Calculated properties

We ran HSE06 on the (100) surface of FeNbGe2 (P4/nmm) (3.6 Å film) and found that its calculated band gap is 0.0 eV.

We ran PBEsol on BaCu₂Al(101̄0) surface (P6₃/mmc) (11.1 Å film) and found that its calculated band gap is 0.0 eV.